Simulation summary

| Crystal | Space group | Theory | Calculated fundamental gap from G0W0 without electron–hole interaction [eV] |
|---|---|---|---|
| BiLiS2 | No. 166 | G₀W₀@r2SCAN, before the exciton | 2.19 |
| Al3MgSb3Te3Zn2 | No. 4 | G₀W₀@r2SCAN, before the exciton | 2.53 |
| CsGaS2-mC16 | - | G₀W₀@r2SCAN, before the exciton | 5.21 |
| Ag2O4PtZn | No. 162 | G₀W₀@r2SCAN, before the exciton | 0.97 |
| BaN3YZr | No. 15 | G₀W₀@r2SCAN, before the exciton | 2.47 |
| CaNaO6TaTi | No. 7 | G₀W₀@r2SCAN, before the exciton | 4.47 |
| Ga2N4SnZn | No. 121 | G₀W₀@r2SCAN, before the exciton | 2.02 |
| CaHgTi2O6 | P42/nmc | G₀W₀@r2SCAN, before the exciton | 3.28 |
| magnesium orthotellurate (Mg3TeO6) | No. 148 | G₀W₀@r2SCAN, before the exciton | 6.34 |
| scandium niobate (ScNbO4) | No. 109 | G₀W₀@r2SCAN, before the exciton | 4.37 |